When MgSn2HgTe4 [P2/m] is calculated with LDA (VWN), the electronic DOS in a window of about ±0.2 eV centered on the Fermi energy is 0.301 states/eV per atom.

We ran LAK on WAl2 [Cmcm] and found that its electronic DOS in a window of about ±0.2 eV centered on the Fermi energy is 0.234 states/eV per atom.

When BaPdZn2 [R-3m] (biaxially strained by +3.6% in the (0001) plane) is calculated with OFR2, the electronic DOS in a window of about ±0.2 eV centered on the Fermi energy is 0.532 states/eV per atom, the average Fermi velocity is 5.346 10⁵ m/s, the strain energy E_s is 26.91 meV atom⁻¹ and the average of the two in-plane principal stresses (tension taken as positive) is 4.899 GPa.

When Au2MgZn [P4/mmm] is calculated with LDA, the electronic DOS in a window of about ±0.2 eV centered on the Fermi energy is 0.227 states/eV per atom.

When Sn3Pb3Si2 [P3m1] (-0.5% biaxial strain in the (0001) plane) is calculated with MS1, the electronic DOS in a window of about ±0.2 eV centered on the Fermi energy is 0.211 states/eV per atom, the strain energy E_s is 0.320 meV atom⁻¹ and the average of the two in-plane principal stresses (tension taken as positive) is -0.334 GPa.

When Pb4CGe3 [P-4m2] (biaxially strained by -3% in the (001) plane) is calculated with r2SCAN, the electronic DOS in a window of about ±0.2 eV centered on the Fermi energy is 0.208 states/eV per atom, the strain energy E_s is 11.03 meV atom⁻¹ and the average of the two in-plane principal stresses (tension taken as positive) is -2.140 GPa.

We ran r2SCAN on MoFe2GaN [P4/mmm] and found that its electronic DOS in a window of about ±0.2 eV centered on the Fermi energy is 0.445 states/eV per atom, its spin polarisation near the Fermi level is -83.45 % and its largest single-site spin moment (m_max) is 2.246 μB.

When YNiZn4 [P-6m2] is calculated with LDA, the electronic DOS in a window of about ±0.2 eV centered on the Fermi energy is 0.533 states/eV per atom.

When Ag3BiS2Te2 [C2] is calculated with PBEsol, the electronic DOS in a window of about ±0.2 eV centered on the Fermi energy is 0.622 states/eV per atom.

We ran AM05 on AuSn [Cmcm] and found that its electronic DOS in a window of about ±0.2 eV centered on the Fermi energy is 0.445 states/eV per atom and its average Fermi velocity is 10.43 10⁵ m/s.

When Sr2AgAl [Fm-3m] is calculated with HSEsol, the electronic DOS in a window of about ±0.2 eV centered on the Fermi energy is 0.670 states/eV per atom and the average Fermi velocity is 5.418 10⁵ m/s.

When D0a NbNi3 (biaxially strained by -1.6% in the (010) plane) is calculated with HSE06, the electronic DOS in a window of about ±0.2 eV centered on the Fermi energy is 0.409 states/eV per atom, the strain energy E_s is 8.569 meV atom⁻¹ and the average of the two in-plane principal stresses (tension taken as positive) is -7.144 GPa.

We ran r2SCAN on InGa3TiSb5 [R3m] and found that its electronic DOS in a window of about ±0.2 eV centered on the Fermi energy is 0.247 states/eV per atom, its spin polarisation near the Fermi level is 91.51 % and its largest single-site spin moment (m_max) is 0.969 μB.

We ran HSE06 on Ir5Ni [P4/mmm] and found that its electronic DOS in a window of about ±0.2 eV centered on the Fermi energy is 0.655 states/eV per atom.

When Ca2HfVSb4 [P2/m] (with the lattice vectors of Ca2HfZrSb4) is calculated with HSE06, the electronic DOS in a window of about ±0.2 eV centered on the Fermi energy is 0.244 states/eV per atom, the spin polarisation near the Fermi level is 14.91 % and the largest single-site spin moment (m_max) is 2.229 μB.

We ran PBEsol+SOC on TiNbVW [F-43m] (biaxially strained by +0.75% in the (001) plane) and found that its electronic DOS in a window of about ±0.2 eV centered on the Fermi energy is 1.694 states/eV per atom and its average Fermi velocity is 3.703 10⁵ m/s.

We ran LDA on Ti5In [P-62m] (biaxially strained by +0.5% in the (0001) plane) and found that its electronic DOS in a window of about ±0.2 eV centered on the Fermi energy is 1.001 states/eV per atom.

When Zn2N [Pnnm] is calculated with revTPSS, the electronic DOS in a window of about ±0.2 eV centered on the Fermi energy is 0.382 states/eV per atom.

When Sb4Te3 [R-3m] (at 1.5 GPa) is calculated with LDA, the electronic DOS in a window of about ±0.2 eV centered on the Fermi energy is 0.095 states/eV per atom.

When LaPtNiSi [R3m] is calculated with HISS+SOC, the electronic DOS in a window of about ±0.2 eV centered on the Fermi energy is 0.333 states/eV per atom and the average Fermi velocity is 7.406 10⁵ m/s.

When TiPdCoGa [F-43m] is calculated with r2SCAN, the electronic DOS in a window of about ±0.2 eV centered on the Fermi energy is 0.337 states/eV per atom, the average Fermi velocity is 3.622 10⁵ m/s, the spin polarisation near the Fermi level is 47.13 % and the largest single-site spin moment (m_max) is 1.649 μB.

When PdGeSi [I4mm] is calculated with PBEsol, the electronic DOS in a window of about ±0.2 eV centered on the Fermi energy is 0.467 states/eV per atom and the average Fermi velocity is 8.255 10⁵ m/s.

We ran r2SCAN on Cu2SnTe3 [Imm2] (biaxially strained by +2% in the (010) plane) and found that its electronic DOS in a window of about ±0.2 eV centered on the Fermi energy is 0.121 states/eV per atom, its strain energy E_s is 6.870 meV atom⁻¹ and its average of the two in-plane principal stresses (tension taken as positive) is 1.864 GPa.

We ran r2SCAN on Ba2Pd2SiGe5 [Amm2] and found that its electronic DOS in a window of about ±0.2 eV centered on the Fermi energy is 0.354 states/eV per atom.

We ran r2SCAN on YCu3As2 [P-3m1] (with the lattice vectors of YCu3P2) and found that its electronic DOS in a window of about ±0.2 eV centered on the Fermi energy is 0.071 states/eV per atom.

We ran r2SCAN on Hf2Nb2CN3 [Pmm2] and found that its electronic DOS in a window of about ±0.2 eV centered on the Fermi energy is 0.316 states/eV per atom.

We ran rev-vdW-DF2 on LuNbGe4 [Amm2] (on the lattice of LuHfGe4) and found that its electronic DOS in a window of about ±0.2 eV centered on the Fermi energy is 0.315 states/eV per atom.

We ran r2SCAN on Mo2W3C5 [Amm2] and found that its electronic DOS in a window of about ±0.2 eV centered on the Fermi energy is 0.164 states/eV per atom.

When Pb4HgS3Se2 [I4mm] is calculated with TASK, the electronic DOS in a window of about ±0.2 eV centered on the Fermi energy is 0.034 states/eV per atom.

We ran SOGGA on TiNbMoAl5 [P4/mmm] and found that its electronic DOS in a window of about ±0.2 eV centered on the Fermi energy is 0.636 states/eV per atom.

We ran LDA on Sc3Pd2Ga [P4/mmm] (remark: doubtful: the average over energy may be far from the value at the Fermi level itself, and can even change the other way) and found that its electronic DOS in a window of about ±0.2 eV centered on the Fermi energy is 0.674 states/eV per atom.

When A15 V3Pt [Pm-3n] is calculated with HISS, the electronic DOS in a window of about ±0.2 eV centered on the Fermi energy is 0.817 states/eV per atom.